First-principles data

Compound	Case	Theory	Remark	Result
non-crystalline SiO2 with 4.1 surface OH groups per square nanometer	tricarbonyl(cycloheptatriene)molybdenum adsorbed on a full inhibitor layer of acetic acid (bound by AcOH + OH* → C2H3O2* + H2O; 3.4 per nm²), less one molecule per cell,, 1.45 nm² supercell, gas pressure 10 Pa	transition-state theory on rev-vdW-DF2//r2SCAN+rVV10	not checked against measurements; one patch of a glass that a learned potential made; the slab has a lower form; with estimated vibrations	log10 of the equilibrium fractional coverage by the intact molecule, ignoring reactions (250 °C) -8.2
bare W(110)	bis(diethylamino)silane adsorbed on a full inhibitor layer of (dimethylamino)trimethylsilane (bound by SiMe3(NMe2) → SiC5H14N* + ½ H2; 2.0 per nm²), less one molecule per cell,, 1.48 nm² cell, gas at 10 Pa	transition-state theory on rev-vdW-DF2//r2SCAN+rVV10	not checked against measurements; with estimated vibrations	log10 of the equilibrium fractional coverage by the intact molecule, ignoring reactions (250 °C) 0.0
a-Si3N4 with 4.3 NH2/nm² and 4.3 NH/nm²	MoO2Cl2 adsorbed on a full inhibitor layer of acetic acid (bound by AcOH + NH2* → C2H3O2* + NH3; 4.3 per nm²), less one molecule per cell,, 1.16 nm² supercell, gas pressure 10 Pa	transition-state theory on r2SCAN+rVV10	not checked against measurements; one patch of a glass that a learned potential made; the slab has a lower form; with estimated vibrations	log10 of the equilibrium fractional coverage by the intact molecule, ignoring reactions (400 °C) -3.7
bare (111) face of copper	tetrakis(tert-butoxo)hafnium adsorbed on a full inhibitor layer of pyridine (bound by pyridine → C5H4N* + ½ H2; 4.7 per nm²), 1.48 nm² supercell, gas pressure 10 Pa	transition-state theory on rev-vdW-DF2//r2SCAN+rVV10	not checked against measurements; with estimated vibrations	log10 of the equilibrium fractional coverage by the intact molecule, ignoring reactions (250 °C) -10.9
non-crystalline HfO2 with 6.7 surface OH groups per square nanometer	(cyclopentadienyl)tris(dimethylamido)hafnium adsorbed on a full inhibitor layer of hexanethiol (bound by HexSH + OH* → C6H13S* + H2O; 4.2 per nm²), less one molecule per cell,, 1.19 nm² supercell, gas pressure 10 Pa	transition-state theory on optB88-vdW//r2SCAN+rVV10	not checked against measurements; one patch of a glass that a learned potential made; the reference layer relaxed to a lower form; with estimated vibrations	log10 of the equilibrium fractional coverage by the intact molecule, ignoring reactions (250 °C) -4.0
amorphous Ta2O5 with 4.7 OH per nm²	HfCl4 adsorbed on a full inhibitor layer of trimethoxy(propyl)silane (bound by Si(nPr)(OMe)3 + H* → SiC5H13O2* + CH4O; 1.6 per nm²), 1.27 nm² cell, gas at 10 Pa	transition-state theory on r2SCAN+rVV10	not checked against measurements; one patch of a glass that a learned potential made; the slab has a lower form; with estimated vibrations	log10 of the equilibrium fractional coverage by the intact molecule, ignoring reactions (250 °C) -0.1
bare (110) face of molybdenum	MoO2Cl2 adsorbed on a full inhibitor layer of benzaldehyde (bound by benzaldehyde → C7H5O* + ½ H2; 2.0 per nm²), 1.54 nm² supercell, gas pressure 10 Pa	transition-state theory on optB88-vdW//r2SCAN+rVV10	not checked against measurements; with estimated vibrations	log10 of the equilibrium fractional coverage by the intact molecule, ignoring reactions (400 °C) 0.0
amorphous Al2O3 with 7.2 OH per nm²	MoOF4 adsorbed on a full inhibitor layer of bis(dimethylamino)dimethylsilane (bound by SiMe2(NMe2)2 + H* → SiC4H12N* + C2H7N; 1.8 per nm²), 1.11 nm² cell, gas at 10 Pa	transition-state theory on HSE06-D3(BJ)//r2SCAN+rVV10	not checked against measurements; one patch of a glass that a learned potential made; the slab has a lower form; with estimated vibrations	log10 of the equilibrium fractional coverage by the intact molecule, ignoring reactions (400 °C) -3.5